First-principles data

- Ni2PtFe2Mn(110) surface in P4mm, 7.4 Å film: HISS (remark: not the ground state; doubtful: the cells may be in different spin or electronic states, so their differences needn't come from the stated change) total magnetic moment per atom 2.11 μB/atom
- Ni3PtCo(11-20) surface in R3m, 5.1 Å film: HSE06 (remark: doubtful: it includes the strain energy of another functional's geometry) surface energy γ 1.79 J m⁻²
- Li4Rb4SeSTe2 in I4mm: PBEsol bulk modulus B 22 GPa
- GaCd3Pd8 in P1: PET-OMat-S (machine-learned potential) mean atomic volume 16.4 Å³ per atom
- C15 Co2Ti in Fd-3m, Au substitutional on Co, 1 in 16: PBEsol DOS near E_F (about ±0.4 eV) 1.408 states/eV per atom, spin polarization near the Fermi level -6.76 %, maximum atom-resolved spin moment 0.243 Bohr magnetons
- In2TeS in Pmn21: PET-MAD-S 1.6 (machine-learned potential) (remark: doubtful: it relaxed to a cell whose proportions differ from the given one's by over 8%) lowest q = 0 optical phonon frequency ν_opt (minus sign if imaginary) 32.92 cm-1
- Ca4Cu in Pm-3m, Pd substituting for Cu, 1 in 8: PET-OMAD-S (machine-learned potential) energy of substitution -1.43 eV
- Zr3Ir2RhGa3 in P-62m: r2SCAN a 7.211 angstrom, c lattice constant 3.411 angstrom, crystal density 10.49 g/cm³, avg. NN distance r_NN 2.666 angstrom, minimum interatomic distance 2.568 angstrom
- Nb4Ti(100) surface in C2/m, 6.7 Å film: optB88-vdW workfunction 3.98 eV
- BaSbAs(010) surface in P21/m, 4.3 Å film: HISS DOS near E_F (about ±0.2 eV) 0.929 states/eV per atom
- Ga2Ca2Sr in I4/mmm, Ta substitutional on Sr, 1 in 5: r2SCAN DOS near E_F (about ±0.4 eV) 0.695 states/eV per atom
- ZrTiPd2 in P4/mmm, (110) surface, 6.5 Å film: r2SCAN avg. NN distance r_NN 2.670 angstrom, slab thickness between the outermost nuclei 4.563 angstrom, minimum interatomic distance 2.528 angstrom
- NiAs-type CoSb in P63/mmc: HISS calculated band gap E_g 0.00 eV
- stannite SnMnCu2Se4: PBEsol DOS near E_F (about ±0.4 eV) 0.242 states/eV per atom, spin polarization near the Fermi level 12.61 %, maximum atom-resolved spin moment 3.994 Bohr magnetons
- PdRaO2 in Cmcm, Se substitutional on O, 1 in 16: mBEEF (remark: doubtful: it includes the strain energy of another functional's geometry) energy of substitution 1.92 eV
- WCoP2 in P63/mmc, Cu substitutional on Co, 1 in 8: r2SCAN energy of substitution 1.14 eV